DFT results

formula & system & functional & remark & magnitude of the difference between its faces' vacuum levels [eV] \\
\hline
freestanding (001)-oriented tetragonal ZrO$_{2}$ (P42/nmc) thin film with a thickness of 2 cation layers & indexed on a 3.6 × 3.6 × 5.2 Å cell, with 2 H2O taken up on each face per 26 Å² cell & PBEsol on r²SCAN+rVV10 geometries & not checked against measurements; the film left that phase as it relaxed, and what it became depends on the search; sensitive to the arrangement of H & 0.00 \\
freestanding (112)-oriented tetragonal HfO$_{2}$ (P42/nmc) thin film with a thickness of 8 cation layers & indexed on a 3.6 × 3.6 × 5.2 Å cell, with 3 H2O taken up on each face per 36 Å² cell & PBEsol on r²SCAN+rVV10 geometries & not checked against measurements; it may have no barrier to the lower form; some molecules are loosely bound and turn easily; sensitive to the arrangement of H; only metastable & 0.00 \\